1. fivefold-coordinated site on ScF3(100), ligand transfer F* + SiHCl(CH3)2 → Cl* + SiHF(CH3)2, which hands Cl to a top Sc atom (originally bonded to 5 F), 1.62 nm² supercell: r2SCAN+rVV10 bond length of the newly formed Cl–Sc bond in the product state 2.66 Å